| Formula | Space group | System | Theory | Result | measured |
|---|---|---|---|---|---|
| VPt7 | I4/mmm | - | PBEsol | elastic constant C13 230.1 GPa; elastic constant C33 379.9 GPa; elastic constant C44 112.4 GPa; largest spin moment on one atom 0.589 μB; Poisson's ratio (Hill average) 0.346; longitudinal speed of sound in a polycrystal 4.538 km/s | - |
| Cr | Im-3m | (311) surface, 8.9 Å film | HSE06 | computed band gap 0.00 eV | bulk Cr (bcc, Im-3m): band gap = 0 eV (a metal, no gap) |